compound  space group  case  theory  remark  result
wurtzite BeO  -  B-B pair (B_Be–B_Be), charge 0, C1 symmetry, atom: the defect's B with the shorter distance to its nearest O, with 3 O and 1 B as neighbours  DFT (r2SCAN)  -  maximum eigenvalue of the atom's 3×3 on-site Hessian block (all other atoms frozen) 40.5 eV/Å²; second-largest eigenvalue of the single-atom Hessian (all other atoms frozen) 23.6 eV/Å²; on-site force constant along the softest direction (all other atoms fixed) 18.5 eV/Å²
Al7BN8  Cm  K dopant on an Al site, chemically ordered alloy, 4b site, 4 N neighbors, mean bond length 1.90 Å  DFT (r2SCAN)  this charge state isn't settled  potassium Bader net charge at a total defect charge of +4 0.76 e; potassium Bader net charge at a total defect charge of +3 0.75 e; potassium Bader net charge at a total defect charge of -2 0.69 e
GaN  P63mc  primary N recoil, wurtzite phase, primary knock-on atom with 4 Ga nearest neighbors, 192-atom simulation cell, T = 0 K, initial velocity along [-0.79 -0.21 1 -0.34], 40° from the vector to a nearest neighbor, aimed 1.2 Å wide of the Ga atom 1.5 Å ahead, one 42.8 eV recoil event  PBEsol on r2SCAN geometries  not checked against measurements  excess energy of the relaxed damaged cell over the undamaged cell 7.27 eV
pre-reactive complex for the protonolysis reaction W(CH3O)Br4 + CH3OH → W(CH3O)2Br3 + HBr in the gas phase  -  calculated as a doublet  ωB97X-D3(BJ)  -  scissile W–Br bond distance 2.50 angstrom; MBO(W–Br) for the bond broken during the reaction 0.92; scissile H–O bond distance 0.97 angstrom; MBO(H–O) for the bond broken during the reaction 0.91; W-O bond distance (bond that forms during the reaction) 2.21 angstrom; bond order (Mayer) of the W–O bond formed on going from reactants to products 0.43
diamond (C)  -  substitutional Zr, charge -1, spin 1/2, about D2d symmetry, nucleus: C with 3 C at 1.48 to 1.49 Å and 1 Zr at 1.93 Å, 1.93 Å from the atom with the most spin, mean of 4 alike  r2SCAN on HSE06 geometries  -  local spin population from Voronoi analysis 0.024 electrons
amorphous In-Ga mixed oxide with a molar In-to-Ga ratio of 2:1  -  O atom (bonded to 4 In; 2.32 Å from the defect) at an O vacancy (charge +2; the missing O was bonded to 4 In; nearest metals In at 2.2 Å, In at 2.4 Å, In at 2.6 Å, In at 2.7 Å and In at 3.5 Å)  HSE06 on r2SCAN geometries  such values missed their lab check; a learned potential made the glass  ¹⁷O C_Q -3.44 MHz
heavily Tl-doped In2O3 (Ia-3) with 1.56% substitution on the In sublattice (4.8×10²⁰ cm⁻³)  -  neutral dopant in a periodic supercell, site coordinated by 6 O, undoped r2SCAN lattice parameters, site symmetry 2, without SOC  DFT (r2SCAN)  not checked against measurements; another form is close in energy, and other methods may prefer it  VBM shift upon doping, with host-core alignment 0.004 eV; remaining spectral weight at the top of the valence band 99 %; projection of the VBM state onto Tl 1.0 %; change in CBM energy due to doping, with the host atom cores as reference -0.036 eV; spectral weight retained by the conduction band edge 99 %; fraction of the conduction band edge state on thallium 2.0 %
V_O near the GeO2/Ge(111) interface  -  at a depth of 3.0 Å in amorphous GeO2 from interface 1, 2-fold coordinated by Ge  TASK  one site in one model; not converged with the cell's size; the same calculation in HSE06 missed its lab check  effective correlation energy U_eff at charge state +1 -1.82 eV
gaseous MnCp(CO)2(NCMe)  -  name: (acetonitrile)dicarbonyl(cyclopentadienyl)manganese  G0W0@ωB97X-D3(BJ)//ωB97X-D3(BJ)  not checked against measurements  negative of the energy of occupied level 19 relative to vacuum, counted from the highest, degenerate levels grouped 17.8 eV; negative of the energy of occupied level 20 relative to vacuum, counted from the highest, degenerate levels grouped 18.0 eV; negative of the energy of occupied level 21 relative to vacuum, counted from the highest, degenerate levels grouped 22.3 eV; negative of the energy of occupied level 22 relative to vacuum, counted from the highest, degenerate levels grouped 25.4 eV; negative of the energy of occupied level 23 relative to vacuum, counted from the highest, degenerate levels grouped 26.7 eV; negative of the energy of occupied level 24 relative to vacuum, counted from the highest, degenerate levels grouped 29.3 eV
Ni3Si  Pm-3m  I trapped at a vacancy of Si, I next to 12 Ni  DFT (r2SCAN)  -  energy quantum of the softest of the three localised iodine vibrations with the host held fixed 20 meV; second-lowest of the three local vibrational mode energies of I (host atoms fixed) 20 meV; ħω_max of the three I modes (fixed host) 20 meV
amorphous In-Ga mixed oxide with a molar In-to-Ga ratio of 3:1  -  O atom (neighbours In at 2.10 Å (which has 5 O), In at 2.13 Å (4 O), In at 2.19 Å (6 O), In at 2.27 Å (7 O); 2.68 Å from the defect) at an O vacancy holding one H (charge +1; as H on metal; the missing O was bonded to 4 In; nearest metals In at 1.9 Å, In at 2.3 Å, In at 2.6 Å, In at 2.8 Å and In at 3.3 Å)  HSE06 on r2SCAN geometries  such values missed their lab check; a learned potential made the glass  ¹⁷O C_Q 0.98 MHz; ηQ 0.59
alpha-quartz GeO2  P3121  Al-P pair (Al_Ge–P_Ge), charge state 0  DFT (r2SCAN)  -  atoms-in-molecules (AIM) charge of one germanium atom 4.1 Å from the defect's center 2.51 e; atoms-in-molecules (AIM) charge of one germanium atom 4.5 Å from the defect's center 2.54 e
Si(111), with one OH on each top Si atom  -  In atom (in C2H6In; bonded to 2 C, and to O of the surface) of reacted InMe3 (split into C2H7InO (with OH from the slab, with no bond to the surface) and CH3 (on Si)), coverage 0.87 per nm²  r2SCAN on r2SCAN+rVV10 geometries  an idealized termination; other products may be lower  ground-state q_Bader(In) 1.33 e
α-Al2O3  R-3c  C on Al's site next to F on O's site, charge +3, C1 symmetry, atom: the defect's F, with 3 Al as neighbours  DFT (r2SCAN)  -  largest wavenumber from the one-atom partial Hessian (rest of the lattice frozen) 465 cm-1; second-highest vibrational wavenumber from the single-atom partial Hessian (all other atoms frozen) 359 cm-1; Einstein wavenumber along the softest principal axis (all other atoms fixed) 311 cm-1
missing Si atom near the interface of pseudomorphic Si on Si0.75Ge0.25(001)  -  2.0 Å into the Si from interface 1, Si coordination 4  DFT (r2SCAN)  one site in one model; a nearby site is lower; a lower state of another sort isn't counted; the same calculation in HSE06 missed its lab check  effective correlation energy U_eff at charge state +1 0.10 eV; effective correlation energy U_eff at charge state 0 0.49 eV; effective correlation energy U_eff at charge state -1 0.23 eV
amorphous Ga-Zn mixed oxide with a molar Ga-to-Zn ratio of 1:2  -  O atom (bonded to 1 Ga and 3 Zn at 1.88 to 2.17 Å), quenched, defect-free, sample ID 5  r2SCAN with semicore states  such values missed their lab check; a learned potential made the glass  ¹⁷O C_Q 1.88 MHz
bare W(110) slab  -  C atom (bonded to 3 H and Pt; one of 2 alike) of intact adsorbed Pt(MeCp)Me3, adsorbate coverage of 0.88 per nm²  RPBE ΔSCF on r2SCAN+rVV10 geometries  its lab check passed, but had no case like this; partly dissociated, with a bond stretched by over 18%; at best metastable, as a reacted form is lower  C 1s core-level binding energy relative to EF (calibrated against one experimental peak) 283.16 eV
4H-SiC  -  F-Ti pair (F_C–Ti_Si), 4H polytype, charge 0, spin 1/2, on the hexagonal site of Si and the quasi-cubic site of C, about Cs symmetry, nucleus: F with 1 Si at 1.62 Å and 1 Ti at 2.02 Å, part of the defect, 2.02 Å from the atom with the most spin  PBEsol on HSE06 geometries  in a test radical the isotropic part was over 25% off the all-electron value  isotropic ¹⁹F hyperfine coupling constant 13.5 MHz; anisotropic ¹⁹F hyperfine constant b (A∥ = a + 2b) 67.3 MHz
bare (110) surface of NiAl  -  ordered monolayer of the carboxylic acid C7HF5O2 (R-COOH → RCOO* + ½ H2, R = pentafluorophenyl), packing density 4.33 molecules/nm², 2 per supercell  optB88-vdW on rev-vdW-DF2 geometries  this kind of calculation missed its lab check; such changes were mostly too negative; noisy by about 0.05 eV  coating-induced work function change -0.08 eV
amorphous In-Ga-Zn oxide (In:Ga:Zn = 1:2:1)  -  O atom (bonded to 1 In, 2 Ga and 1 Zn; 3.84 Å from the defect) at an O vacancy (charge +2; the missing O was bonded to 1 In and 2 Zn; nearest metals Zn at 2.0 Å, In at 2.0 Å, Zn at 2.1 Å, Ga at 3.5 Å and In at 3.7 Å)  LAK on r2SCAN geometries  such values missed their lab check; a learned potential made the glass; includes a lasting rearrangement of the glass  ¹⁷O C_Q -2.51 MHz
m-HfO2  -  F-La pair (F_O–La_Hf), charge 0, on the O site with 3 Hf at 2.04 to 2.14 Å, atom: F with 2 Hf at 2.17 Å, 1 La at 2.46 Å and 6 O at 2.62 to 2.75 Å, part of the defect  r2SCAN ΔSCF  such values missed their lab check, which had only other elements  F 1s binding energy minus that of fluorine substituting for oxygen in charge state +1 -0.54 eV; initial-state contribution to the F 1s core-level shift relative to substitutional F on the O site in charge state +1 -0.52 eV; core-hole screening contribution to the F 1s binding-energy shift with respect to substitutional F_O with charge +1 -0.02 eV
bare (110) surface of RuAl  -  ordered monolayer of the carboxylic acid C12H22O2 (R-COOH → RCOO* + ½ H2, R = undec-10-enyl), packing density 5.32 molecules/nm², 2 per supercell  r2SCAN+rVV10 on rev-vdW-DF2 geometries  not checked against measurements; r2SCAN+rVV10's magnetism here may be an artefact  reaction energy per molecule relative to the uncoated surface and gas-phase molecules (negative = favorable) -2.29 eV; surface work function prior to functionalisation 4.81 eV
tetragonal (P42/nmc) ZrO2 with Tb on 6.25% of the cation sites and compensating vacancies on 1.56% of the O sites  -  stress-free, one quasi-random Zr30Tb2O63 cell  HSE06 on r2SCAN+rVV10 geometries  not checked against measurements; 4f levels left out  calculated band gap Eg (counting any defect levels) 5.6 eV
formation of cyclo[C(O)CCHCHCHCCHCH]* and H* from cyclo[C(O)CCH2CHCHCCHCH]* on the Rh(100) facet  -  -  optB88-vdW//rev-vdW-DF2  not checked against measurements  surface reaction energy ΔE, each adsorbate in its own cell 0.01 eV